Simulation summary

According to r2SCAN+U+rVV10, CsPb2CrBr8 [P-1] has a magnitude of the Cr spin magnetic moment with spin-orbit coupling of 2.90 μ_B.
At the r2SCAN meta-GGA level, AlAu4Ti3 [I4/mmm] shows a total spin moment (SOC included) of 2.12 μB per formula unit.